Calculated properties

* NbMoTe4 (P-6m2, hexagonal): DFT (r2SCAN) DOS within ~0.4 eV of EF 0.441 states/eV per atom
* zinc-blende BP (F-43m): DFT (LDA) a 4.491 angstrom, density 3.065 g/cm3, average nearest-neighbor distance 1.944 angstrom, mean nearest-neighbour (NN) distance of phosphorus for a coordination number of 4 1.944 angstrom; vs experiment: a = 4.538 Å (sphalerite, 298 K, low-temperature form), density 2.9 g/cm³
* WMoO6 (Pm): DFT (PBE) calculated bandgap energy 1.3 eV
* Ga4Se3S (P3m1, trigonal), Ga_Se (q = 0) center (site 1 of 3), 32-site supercell: hybrid DFT (HSE06) (remark: doubtful) total magnetization of the cell 0.000 μ_B, maximum site-projected spin moment 0.000 μ_B